r2SCAN gives Sr2Ge2Si in C2/c, No. 15 a volumetric mass density of 4.18 g cm⁻³, a signed distance to the hull of all other phases (positive above) of -2 meV per atom, a cohesive energy per atom of 3.79 eV/atom and a density of states at the Fermi level of 0.21 per eV per atom.